DFT results

ordered In0.5Ga0.5FeO3 in P-3m1, No. 164, without spin polarization; DFT-PBEsol; DOS within ~0.2 eV of E_F: 0.920 states/eV per atom